When the Mg–Ti complex (Mg_Hf–Ti_Hf) in baddeleyite-type HfO2 (-1 charge state, S = 1/2, symmetry close to C1) is calculated with r2SCAN on HSE06 geometries (remark: this charge is never the stable one), the total net spin on hafnium atoms is -0.03 electrons, the total net spin on magnesium atoms is 0.00 electrons, the total net spin on oxygen atoms is 1.04 electrons and the total net spin on titanium atoms is 0.00 electrons.